{"formula": "(001)-oriented TiO2/SnO2 superlattice in the rutile structure", "case": "1 and 3 cation planes in turn, stress-free, space group Cmmm, the ideal rutile cell's axes a ≤ b, single domain at 0 K and fixed strain", "xc": "DFT-PBEsol", "remark": "the same calculation in r2SCAN+rVV10 missed its lab check; undoped rutile TiO2 comes out much too soft", "lowest principal static k-value": 19.9, "principal static dielectric constant ε_2 (ε_1 ≤ ε_2 ≤ ε_3)": 21.4, "largest eigenvalue of the static dielectric tensor": 24.1}
{"formula": "bare Ir(111) surface", "case": "reaction Me* + H* → CH4 (ligand's removal by adsorbed hydrogen; following CH4 → Me* + H*), 1.02 nm² surface cell", "xc": "rev-vdW-DF2//r²SCAN+rVV10", "remark": "not checked against measurements", "ΔE to the non-interacting products (reaction energy) [eV]": 0.10, "reaction energy to the adsorbed products, before desorption [eV]": -0.02, "energy cost of desorbing the gaseous product from the surface [eV]": 0.13}
{"formula": "B-Ta2O5", "case": "yttrium-for-tantalum substitution", "xc": "r²SCAN with HSE06 band edges + a polaron self-interaction correction", "remark": "a charge may not be stable; such peaks were too low in GaN", "photoluminescence peak energy for radiative recombination of a conduction-band electron with the defect in charge state -1 [eV]": 2.17}
{"formula": "amorphous WO3 with 4.1 OH per nm² (a model of tungsten's native oxide)", "case": "bis(ethylcyclopentadienyl)ruthenium adsorbed on a full inhibitor layer of acetic acid (bound by AcOH + OH* → C2H3O2* + H2O; 3.4 per nm²), 1.46 nm² cell, gas at 10 Pa", "xc": "transition-state theory on HSE06-D3(BJ)//r²SCAN+rVV10", "remark": "not checked against measurements; its electronic state is in doubt; may be too low, as electrons probably enter the slab's coarsely sampled conduction band; one patch of a glass that a learned potential made; with estimated vibrations", "log10(θ) at adsorption-desorption equilibrium for the intact molecule, 250 °C, reactions ignored": -6.3}
{"formula": "β-Ga2O3", "sg": "C2/m", "case": "As on O's site, on the O site with 3 Ga neighbours at a mean 1.87 Å, net spin 1 μB at charge +2 and 0 μB at charge +1, in a metastable form at charge +2", "xc": "HISS", "remark": "one charge is never the lowest (negative U); from an extrapolated curve; such barriers missed their lab check, and real ones can be far lower", "classical electron capture barrier at charge +2 from the configuration coordinate diagram [eV]": 0.78}
{"formula": "near-interface Ge dangling bond with three Ge back-bonds at HfO2/Ge(001)", "case": "0.7 Å into the Ge from interface 2, the lower (001) face of Ge against HfO2, total charge 0, reaction: Ge• + H2 → Ge-H + H", "xc": "RPBE", "remark": "one path at one site in one model; the released atom ends up bonded, not free; an end point may not be fully relaxed; the path dips below its end; not checked against measurements", "reaction energy [eV]": 0.39}
{"formula": "gas-phase ion-pair formation e⁻ + IrCp(CO)(CNMe) → Ir(CO)(CNMe)⁺ + Cp⁻ + e⁻", "case": "CNMe: methyl isocyanide", "xc": "ωB97M-V//ωB97X-D3(BJ)", "remark": "not checked against measurements; a ground state's spin is unsure", "thermodynamic threshold (T = 0 K) [eV]": 9.48}
{"formula": "gas-phase ion-pair formation e⁻ + SiMe2(SiH3) → SiMe(SiH3)⁺ + CH3⁻ + e⁻", "xc": "PBE0-D3(BJ)//ωB97X-D3(BJ)", "remark": "not checked against measurements", "thermodynamic threshold (T = 0 K) [eV]": 10.59}
{"formula": "single Ru adatom on the W_0.75Pb_0.25 top layer of W(110)", "xc": "RPBE", "remark": "the same calculation in r2SCAN+rVV10 missed its lab check on metal adatoms; the adatom is metastable, as it's lower once it enters or rearranges the surface; the added element's arrangement is assumed", "E_ads (vs. isolated atom, negative = bound) [eV]": -5.245}
{"formula": "Rh grown pseudomorphically on monolayer WS2", "xc": "r²SCAN+rVV10", "remark": "this method missed its lab check on wetting", "wetting energy per atom for monolayer 1 (relative to unstrained bulk metal, negative if wetting is favorable) [eV]": 2.04, "layer-resolved formation energy per atom, ML 2, relative to unstrained bulk metal [eV]": 0.69, "layer-resolved formation energy per atom, ML 3, relative to unstrained bulk metal [eV]": 0.62, "Δγ = (E_ML/sub − E_sub − N E_bulk)/A [J/m²]": 3.75, "adsorption energy per atom of the first monolayer, free-atom reference (positive = exothermic) [eV]": 3.75}
{"formula": "amorphous indium gallium zinc oxide with an atomic ratio of In:Ga:Zn = 4:2:3", "case": "O atom (bonded to 2 In and 2 Zn; 3.02 Å from the defect) at an O vacancy holding one H (charge +1; as H on metal; the missing O was bonded to 2 In and 1 Ga; nearest metals Ga at 1.6 Å, In at 2.1 Å, In at 2.9 Å, In at 3.1 Å and Ga at 3.2 Å)", "xc": "DFT-r2SCAN", "remark": "not checked against measurements; a learned potential made the glass; without the cell's charged background, about 0.2 eV higher per unit of positive charge; with the core hole its sign may differ", "initial-state O 1s binding energy relative to the average for oxygen in the defect-free film [eV]": -0.20, "initial-state O 1s core-level shift (CLS) from the same atom's binding energy in the pristine structure [eV]": -0.06}
{"formula": "amorphous indium-zinc oxide (1:3 In:Zn)", "case": "In atom (bonded to 4 O at 2.07 to 2.09 Å), quenched structure 1, no defects", "xc": "r²SCAN with semicore states", "remark": "such values missed their lab check, which had only other elements; a learned potential made the glass; the sign means little, as η is near 1", "indium-115 quadrupolar coupling C_Q [MHz]": -154}